First-principles data

compound	symmetry	method	remark	maximum zone-center phonon frequency (no LO-TO splitting) [cm^-1]
Y4Sc	I4/m	PET-MAD-S 1.6 (machine-learned potential)	without LO-TO splitting	156